Simulation summary

Task: estimate the PBEsol result for the (100) surface of Mg2LaSnGe [I4mm] (11.0 Å film).
Answer: work function φ 3.7 eV

Task: estimate the r2SCAN result for the (111) surface of RhCa8 [Fm-3m] (6.4 Å film) (remark: doubtful).
Answer: work function φ 2.8 eV